Calculated properties

crystal  case  theory  remark  result
non-crystalline InGaZnO4 formed by cooling at 270 kelvin per picosecond  O atom (bonded to 2 In and 2 Ga at 1.89 to 2.23 Å), quenched sample no. 3, free of defects  r2SCAN  such values missed their lab check; a learned potential made the glass  ¹⁷O quadrupolar coupling constant C_Q -2.00 MHz; asymmetry η_Q of the quadrupole coupling tensor 0.81
α-quartz SiO2(0001) with a geminal silanol density of 9.7 nm⁻²  N atom (in C11H25HfN3; bonded to H, 2 C and Hf; donating an H bond to O; N-C 1.47 to 1.48 Å, N-Hf 2.39 Å) of reacted HfCp(NMe2)3 (turned into C11H25HfN3 (with H2 from the slab, on O)), adsorbed at a surface density of 0.70 × 10¹⁴ per cm²  r2SCAN ΔSCF on r2SCAN+rVV10 geometries  not checked against measurements; other products may be lower  N 1s binding energy shift vs. N bound to 2 C and Hf in HfCp(NMe2)3 vapor 3.18 eV; initial-state shift ΔE_init(N 1s) relative to N bonded to 2 C and Hf in a free CpHf(NMe2)3 molecule 3.28 eV; N 1s binding energy shift due to final-state effects (reference: N attached to 2 C and one Hf in an isolated CpHf(NMe2)3 molecule) -0.10 eV
clean Ru(0001)  reaction RuO4 → RuO3* + O* at a full inhibitor layer of acetic acid (bound by AcOH → C2H3O2* + ½ H2; 7.6 per nm²), 10 Pa gas pressure, 1.57 nm² cell  transition-state theory on r2SCAN+rVV10  not checked against measurements; each molecule is taken to wait as the bound ion; no saddle was found; the adsorbed precursor is ionized, so this holds only at about one per cell; the inhibitors move aside, over an unknown barrier; the product can fall back, so it assumes a further step that takes 1 s; the products lie above the transition state; with estimated vibrations  base-10 logarithm of the per-site net rate in s⁻¹ at 150 °C, assuming no competing reactions -11.2; base-10 logarithm of the per-site net rate in s⁻¹ at 250 °C, assuming no competing reactions -10.5; base-10 logarithm of the per-site net rate in s⁻¹ at 350 °C, assuming no competing reactions -10.9
Al2O3 film on the GaN(0001) substrate  O atom (bonded to 2 Al at 1.71 to 1.73 Å with an angle of 140°; 1.5 Å into the amorphous Al2O3 from the interface at the N face (000-1) of GaN) in a stack  HSE06 ΔSCF  atoms' shifts narrowly missed their lab check; one small model of the interface; the glass has partly ordered  O 1s CLS vs. mean BE inside a-Al2O3 -1.50 eV
hydroxylated monoclinic HfO2 (-111) facet with 2.3 terminal OH and 2.3 μ-OH groups per nm²  intact adsorbed aniline, adsorbed at a surface density of 0.76 × 10¹⁴ per cm²  r2SCAN on r2SCAN+rVV10 geometries  -  ΔE_vac relative to the adsorbate-free surface -0.56 eV
H2 adsorbed on Mo(321)  -  RPBE//rev-vdW-DF2  the same calculation in rev-vdW-DF2 missed its lab check  E_ad (negative = bound) -0.27 eV
β-silicon nitride  vacancy-C pair (Vac_N–C_Si), charge -2, spin 1/2, on the N site with 3 Si at a mean 1.74 Å, about C1 symmetry, nucleus: Si with 4 N at 1.73 to 1.76 Å, 2.9 Å from the atom with the most spin  PBEsol on HSE06 geometries  the isotropic part lacks core polarization  isotropic hyperfine constant a(²⁹Si) -26.2 MHz; silicon-29 dipolar hyperfine coupling constant (A∥ − A_iso)/2 -2.44 MHz
an adlayer of Me-amd on Ni/Si-terminated NiSi(010) (axes b < a < c)  1.16 nm² cell, Me-amd: N,N'-dimethylacetamidinate  optB88-vdW//rev-vdW-DF2  not checked against measurements  mean formation energy per adsorbate at 0.9 per nm², referenced to CH4(g), NH3(g) and H2(g) 2.08 eV; mean formation energy per adsorbate at 1.7 per nm², referenced to CH4(g), NH3(g) and H2(g) 2.21 eV; mean formation energy per adsorbate at 2.6 per nm², referenced to CH4(g), NH3(g) and H2(g) 2.33 eV; mean formation energy per adsorbate at 3.5 per nm², referenced to CH4(g), NH3(g) and H2(g) 2.68 eV
C2 adsorbed on Al-terminated RuAl(100)  -  rev-vdW-DF2  this method missed its lab check  ΔE_form (ref. CH4(g) and H2(g)) 3.93 eV
initially bare Si(100), with buckled dimers (p(2×2)), after adsorbing 6.8 HBr per nm²  removal of one surface atom as SiBr2(g), 1.18 nm² cell  r2SCAN+rVV10  not checked against measurements; a rebuilt layer, which a real surface needn't reach; an upper bound  removal energy of the most easily removed site found, with surface species providing any ligands 1.86 eV
4L WS2 (AbA BaB AbA BaB)  stacking order: bottom → top, anions: uppercase  r2SCAN+rVV10  not checked against measurements  ⟨φ⟩_2 − ⟨φ⟩_1 (layer averages of the electrostatic potential at the atoms, numbered from the lowest layer) 6.9 mV; Δn_e transferred upwards from layer 1 to layer 2 -0.06 ×10¹² cm⁻²; ⟨φ⟩_3 − ⟨φ⟩_2 (layer averages of the electrostatic potential at the atoms, numbered from the lowest layer) 0.0 mV; Δn_e transferred upwards from layer 2 to layer 3 0.00 ×10¹² cm⁻²; ⟨φ⟩_4 − ⟨φ⟩_3 (layer averages of the electrostatic potential at the atoms, numbered from the lowest layer) -6.9 mV; Δn_e transferred upwards from layer 3 to layer 4 0.06 ×10¹² cm⁻²
amorphous In-Ga-Zn oxide (In:Ga:Zn = 1:3:2)  In atom (bonded to 5 O; 3.40 Å from the defect) at an O vacancy holding two H (charge 0; as two H on metals; the missing O was bonded to 2 In, 1 Ga and 1 Zn; nearest metals In at 1.6 Å, Ga at 1.8 Å, Zn at 2.7 Å, In at 3.3 Å and Ga at 3.8 Å)  LAK on r2SCAN geometries  such values missed their lab check, which had only other elements; a learned potential made the glass; the structure isn't a minimum in HSE06; includes a lasting rearrangement of the glass  QCC C_Q for In-115 -212 MHz
dissociation of adsorbed Ta(CH3)3(NH3)Cl2 to adsorbed Ta(CH3)2(NH3)Cl2 and CH3 on N-terminated ε-TaN(10-11)  -  harmonic transition-state theory on RPBE//rev-vdW-DF2  the barrier may be far too high, as the path may not begin at the reactant's lowest pose  log10(k_1/s⁻¹), forward step, T = 200 °C 7.7; log10(k_1/s⁻¹), forward step, T = 300 °C 8.8; log10(k_1/s⁻¹), forward step, T = 400 °C 9.5; log10 of the reverse rate coefficient in s⁻¹ per surface site at 300 °C, for unit coverages of the reacting species -8.0
the reaction Ir(MeCp)(cod)(g) → Ir(s) + 37/4 C(s) + 19/4 CH4(g)  cod: 1,5-cyclooctadiene  r2SCAN+rVV10//rev-vdW-DF2  this method missed its lab check, putting depositions too far uphill  electronic energy of reaction -5.86 eV; Δ_rG at 200 °C, p_i = 1 bar for every gas -8.53 eV; Δ_rG at 300 °C, p_i = 1 bar for every gas -9.02 eV; Δ_rG at 400 °C, p_i = 1 bar for every gas -9.50 eV